DFT results

We ran RPBE//r2SCAN+rVV10 on the ligand transfer O* + TiF4 → O-TiF3* + F*, which hands F to a top Hf atom (originally bonded to 6 O) on uncovered monoclinic HfO2 (-111) (1.31 nm² supercell) (remark: not checked against measurements) and found that its adsorption energy before reaction (negative if bound) is -0.90 eV, its reaction energy (from the separated reactants to the product) is -0.89 eV and its reaction energy (from the separated reactants to the product, at the best site found) is -0.80 eV.

When the reaction cyclo[CH2CH2CHCHCH]* → CpH* + H* on Si-terminated hexagonal MoSi2(10-11) is calculated with rev-vdW-DF2 (remark: not checked against measurements), the reaction energy (each species adsorbed separately) is -0.03 eV.

We ran transition-state theory on r2SCAN+rVV10 on the reaction Si2H5* + H* → SiH2* + SiH4(g) (elimination from an adsorbed fragment; the group's SiH3 leaves with the other site's H, and its Si atom bonds to that site) at the two atoms of one dimer (Si-Si2H5 and Si-H) on otherwise H-covered Si(001)-2×1 (2.36 nm² cell) (remark: not checked against measurements) and found that its log10 of the rate constant of crossing the barrier in s⁻¹ (400 °C) is -4.8, its log10 of the rate constant of crossing the barrier in s⁻¹ (600 °C) is -0.5, its log10 of the rate constant of crossing the barrier in s⁻¹ (800 °C) is 2.3 and its log10 of the rate constant of crossing the barrier in s⁻¹ (1000 °C) is 4.2.

When an O atom (bonded to 2 In and 1 Zn at 1.93 to 2.11 Å) in low-density a-InGaZnO4 (ρ = 5.53 g/cm³) (pristine structure from quench run 3) is calculated with LAK on r2SCAN geometries (remark: such values missed their lab check; a learned potential made the glass), the quadrupole coupling C_Q of ¹⁷O is 4.85 MHz.

When the gas-phase dissociative electron attachment e⁻ + GeCl2Br2 → GeCl2Br + Br⁻ is calculated with B2GP-PLYP-D3(BJ)//ωB97X-D3(BJ) (remark: not checked against measurements), the thermochemical threshold energy at 0 K is -0.09 eV.

We ran optB88-vdW//rev-vdW-DF2 on the reaction Cu(hfac)2* → Cu(CF3C(O)CC(CF3)O)(hfac)* + H* on Al-terminated θ-CuAl2(001) precovered with 3.8 C2H5 per nm² (1.83 nm² cell, hfac: hexafluoroacetylacetonate) (remark: the same calculation in rev-vdW-DF2 missed its lab check on clean surfaces' barriers; the surface itself rearranges; the barrier may be too high, as the path starts above the reactants' lowest state; the layer rearranges into a higher form than its reference, and a lower one may exist) and found that its activation barrier from the adsorbed reactant is 2.52 eV.

When a single N-for-O substitution in amorphous-phase Ga2O3 (O site, d(Ga–O) = 1.82, 1.91, 1.95 Å in the defect-free cell) is calculated with hybrid DFT (HSE06) (remark: a learned potential made the glass; not checked against measurements, and a related check on crystals missed; a single hole may be bound too weakly; one site in one model), the effective correlation energy U is 0.38 eV.

We ran transition-state theory on r2SCAN+rVV10 on the reaction Mo(NtBu)2(NMe2)* + H2 → MoH(NtBu)(NHtBu)(NMe2)* on a-Al2O3 (7.2 OH/nm²) after the reaction O-H* + Mo(NtBu)2(NMe2)2 → O-Mo(NtBu)2(NMe2)* + HNMe2 (surface cell area 2.22 nm², p = 10 Pa) (remark: not checked against measurements; one patch of a glass that a learned potential made; the precursor's own reaction is doubtful; the slab has a lower form; with estimated vibrations) and found that its log10 of the prefactor of the reaction from the adsorbed state in s⁻¹ (250 °C) is 10.5 and its log10 of the rate constant of the reaction from the adsorbed state in s⁻¹ (250 °C) is -4.4.

We ran r2SCAN+rVV10 on the reaction AlEt3 → AlEt2* + Et* (AlEt3 = triethylaluminium) at a full inhibitor layer of butanethiol (bound by BuSH → C4H9S* + ½ H2; 5.9 per nm²) on bare Mo(110) (1.54 nm² cell) (remark: not checked against measurements; a higher saddle may lie on the way; an unconfirmed saddle; the inhibitors move aside, over an unknown barrier) and found that its transition-state energy (relative to the separated reactants) is 2.60 eV, its activation barrier (from the adsorbed state) is 3.15 eV and its shift of the transition-state energy by the inhibitor (inhibited less uninhibited surface, each at its best site) is 5.10 eV.

When Cu at the Σ5 (310)[001] symmetric tilt grain boundary in fcc Al (substituting for Al 3.0 Å from the boundary plane, one solute atom per 1.01 nm²) is calculated with DFT (r2SCAN) (remark: this method missed its lab check), the segregation energy from a substitutional site in bulk Al (negative if bound) is -0.01 eV.

When a vacancy–vacancy defect pair (VO–VSi) in tetragonal HfSiO4 (I4_1/amd, No. 141) (charge -1, spin 1/2, about C1 symmetry, nucleus: Hf with 8 O at 1.99 to 2.41 Å, 2.13 Å from the atom with the most spin) is calculated with DD-PBE0 on HSE06 geometries (remark: this charge is never the stable one; the isotropic part lacks core polarization), the isotropic ¹⁷⁷Hf hyperfine coupling a is 0.07 MHz and the axial ¹⁷⁷Hf hyperfine coupling b (A∥ = a + 2b) is 1.48 MHz.

When interstitial O (O_i) in hexagonal Al3Zr4 (P6/mmm, No. 191) is calculated with DFT (r2SCAN) (remark: not checked against measurements), the formation energy relative to that of O's most stable site (extreme Zr-rich limit, where a native defect costs no energy) is 0.00 eV, the formation energy relative to that of O's most stable site (extreme Al-rich limit, where a native defect costs no energy) is 0.00 eV and the formation energy relative to that of O's most stable site (chemical potentials midway between their two extremes) is 0.00 eV.

When initially bare NiAl(110), after adsorbing 26.0 H per nm² (0.92 nm² cell) is calculated with rev-vdW-DF2//r2SCAN+rVV10 (remark: a rebuilt layer, which a real surface needn't reach; r2SCAN+rVV10 missed its lab check on level shifts), the work function is 4.71 eV and the change in work function from the unmodified surface is -0.17 eV.

When the gas-phase reaction SiH3(NHEt) → SiH2 + EtNH2 is calculated with ωB97M(2)//PBE0-D3(BJ) (remark: not checked against measurements), the activation enthalpy at 298 K (one step) is 291.7 kJ/mol.

When Ti substituting for Al at the Σ5 (210)[001] symmetric tilt grain boundary in L12 Al3Sc (one solute atom per 1.12 nm²) is calculated with DFT (PBEsol) (remark: not checked against measurements), the segregation energy from a substitutional site in bulk Al3Sc (negative if bound) (most stable site) is -0.52 eV.

When the gas-phase reaction Rh(thd)(CO)2 + NH3 → Rh(NH2)(CO)2 + Hthd (thd: 2,2,6,6-tetramethyl-3,5-heptanedionato) is calculated with PBE0-D3(BJ) (remark: not checked against measurements), the reaction enthalpy at 298 K is 145.6 kJ/mol and the reaction entropy at 298 K and 1 bar is 57 J/(mol K).

When gaseous Ta(NtBu)(NEt2)2 (name: (tert-butylimido)bis(diethylamido)tantalum) is calculated with binary-encounter-Bethe (BEB) theory on Hartree-Fock orbitals with an ωB97M-V threshold (remark: not checked against measurements; Hartree-Fock's electronic state may differ from DFT's), the peak total electron-impact ionization cross section is 43.0 Å² and the electron energy at the peak of the ionization cross section is 75 eV.

When an O atom (bonded to 3 Ga and 1 Zn at 1.86 to 2.38 Å) in amorphous multicomponent oxide with In, Ga and Zn cations in a mole ratio of 1:3:2 (pristine structure from quench run 3) is calculated with LAK on r2SCAN geometries (remark: such values missed their lab check; a learned potential made the glass), the quadrupole coupling C_Q of ¹⁷O is 3.10 MHz.

When a Zn atom (neighbours O at 1.91, 1.96, 1.99 and 2.02 Å; nearest metal Zn at 3.07 Å; 2.67 Å from the defect) at interstitial H (charge +1; as a hydroxyl; nearest metals Zn at 2.5 Å, Zn at 2.7 Å, Zn at 2.8 Å, In at 2.9 Å and Ga at 3.6 Å) in amorphous multicomponent oxide with In, Ga and Zn cations in a mole ratio of 4:2:3 is calculated with HSE06 on r2SCAN geometries (remark: such values missed their lab check; a learned potential made the glass), the quadrupole coupling C_Q of ⁶⁷Zn is 27.4 MHz and the field-gradient asymmetry η is 0.31.

When a substrate-free Hf0.5Zr0.5O2 film 3 cation layers thick, cut parallel to the (100) plane of the antipolar Pbca crystal (clean slab, Hf and Zr on alternating planes, indexed to a 10.0 × 5.2 × 5.1 Å bulk cell) is calculated with r2SCAN+rVV10 (remark: this method missed its lab check; it may have no barrier to the lower form; only metastable), the change from the bulk in the spacing between cation layers 1 and 2 (counted from the face with the higher vacuum level) is -1.0 % and the change from the bulk in the spacing between cation layers 2 and 3 (counted from the face with the higher vacuum level) is -0.5 %.

When the reaction Mo(NtBu)2(NMe2)2 → Mo(NtBu)2(NMe2)* + NMe2* (Mo(NtBu)2(NMe2)2 = bis(tert-butylimido)bis(dimethylamido)molybdenum) on a-TiO2 with a surface OH coverage of 4.1 per nm² (surface cell area 1.46 nm², p = 10 Pa) is calculated with transition-state theory on HSE06-D3(BJ)//r2SCAN+rVV10 (remark: r2SCAN+rVV10 missed its lab check on sticking probabilities; a higher saddle may lie on the way; a lower path may exist; one patch of a glass that a learned potential made; the product can fall back, so it assumes a further step that takes 1 s; the saddle covers only part of the step; the saddle may be that of another motion; with estimated vibrations), the log10 of the net rate per site in s⁻¹, ignoring competing reactions (150 °C) is -0.6, the log10 of the net rate per site in s⁻¹, ignoring competing reactions (250 °C) is -4.1, the log10 of the net rate per site in s⁻¹, ignoring competing reactions (350 °C) is -6.6 and the log10 of the net rate per site in s⁻¹, ignoring competing reactions (450 °C) is -8.3.

We ran HSE06 ΔSCF on a Si atom (bonded to 4 Si at 2.33 to 2.48 Å; 2.6 Å from the defect's centre; 3.6 Å into the Si from the interface) at interstitial H (charge -1; 2.5 Å into the Si from the interface) in a stack of SiO2/Si(001) (model 2) (remark: atoms' shifts narrowly missed their lab check; one small model of the interface; the frozen core made Si's shifts 12% too large in test molecules) and found that its core-level Si 2p binding-energy shift (relative to the mean line inside the Si without the defect) is -0.78 eV.

We ran DFT (r2SCAN) on GaAs (F-43m) with 6.25% of the Ga atoms replaced by Mg (1.4×10²¹ cm⁻³) (neutral dopants in a periodic supercell, undoped r2SCAN lattice parameters, without SOC) (remark: not checked against measurements) and found that its Fermi level below the valence band edge (undoped host with as many holes in rigid bands) is 0.348 eV and its density of states at the Fermi level (undoped host with as many holes in rigid bands) is 6.4e+21 per eV per cm³.

When a Si dangling bond (backed by two Si and one Ge) with added OH near the interface of HfO2/SiO2 on Si0.75Ge0.25(001) strained to Si (0.5 Å from interface 1 into the Si0.75Ge0.25, whose upper (001) face abuts SiO2) is calculated with DFT (r2SCAN) (remark: one site in one model; this method missed its lab check), the O-H bond length (charge state 0) is 0.962 Å, the harmonic O-H stretch wavenumber (charge state 0) is 3799 cm-1, the anharmonic O-H stretch wavenumber (charge state 0) is 3623 cm-1, the harmonic O-D stretch wavenumber (charge state 0) is 2765 cm-1 and the anharmonic O-D stretch wavenumber (charge state 0) is 2672 cm-1.